DFT results

SevenNet-0 (machine-learned potential) run on Cu5Sc (P6/mmm, #191) finished: elastic stiffness c44 = 30.25 GPa, isotropic Poisson ratio (VRH) = 0.337, v_L (polycrystal) = 4.753 km/s, transverse sound velocity v_t of the polycrystalline aggregate = 2.357 km/s, elastic Debye temperature θ_D = 325.8 K
HSE06 run on Ba4OP2 (Cmce, #64), (001) plane strained biaxially by -1% finished: calculated minimum direct band gap = 1.656 eV, E_strain = 1.216 meV atom⁻¹, mean in-plane normal stress in the tension-positive convention = -0.625 GPa
LDA run on SrCo2Sn2 (I4/mmm) finished: density of states within about 0.2 eV of the Fermi energy = 0.823 states/eV per atom
r2SCAN run on NaInGeF6 (P312) finished: cell volume per atom = 16.9 Å³/atom
PBEsol run on In2Ga3Al2As7 (R3m) finished: cell volume per atom = 24.2 Å³/atom
LDA run on NbCo3Al2 (P4/mmm) finished: compression modulus = 220 GPa
HSE06 run on C2Sc3 (P-3m1, #164), at 5 GPa finished: density of states within about 0.2 eV of the Fermi energy = 0.287 states/eV per atom
PBEsol+DMFT run on Mn2Sn2Y (I4/mmm, #139), lattice fixed to that of YMn2Ge2 finished: largest persistent d-electron local moment in the paramagnet = 2.722 μ_B, largest instantaneous d-shell magnetic moment = 3.088 μ_B
SevenNet-l3i5 (machine-learned potential) run on C4Ru2VW (Pmm2, #25) (remark: without LO-TO splitting) finished: highest-frequency Γ mode without LO–TO splitting = 746 cm⁻¹
SG4 run on In2S2Se (R-3m, #166) finished: calculated VBM–CBM gap = 0.46 eV
r2SCAN run on Cr3Fe3Ir2N2 (Fmmm) (remark: doubtful: the run may have ended in a false, metastable or unconverged electronic or spin state) finished: net spin moment = 1.75 μB/atom
HISS run on AlCoNiRh (Pmmm, #47) finished: calculated VBM–CBM gap = 0.00 eV